Computed values

compound  space group  case  method  average isomer shift relative to α-Fe [mm/s]
Hf6MnFe5  Immm  57Fe Mössbauer spectrum  r²SCAN  -0.15
Fe4TaTi5  P4/mmm, No. 123  57Fe Mössbauer spectrum  r²SCAN  -0.28